PBE predicts that substitutional W on the Ta site (W_Ta) in NaAgTa2S6 (space group #12) (substituted fraction x = 1/6) (remark: doubtful) has a total spin magnetic moment of the cell of 0.184 μB and a highest spin moment of any atom of 0.093 μB.

RPBE gives 2H-silicon carbide(10-10) (space group #186) (8.0-Å-thick slab passivated with hydrogen) an EA of 1.89 eV.

optB86b-vdW predicts that NaTiWO4 (space group P3m1) has a net magnetization of 0.10 Bohr magnetons per atom.

PBE predicts that magnesium germanium nitride(11-20) (space group #166) (8.9 Å thin film) (remark: doubtful: it includes the strain energy of another functional's geometry) has a surface energy σ of 1.87 J m-2.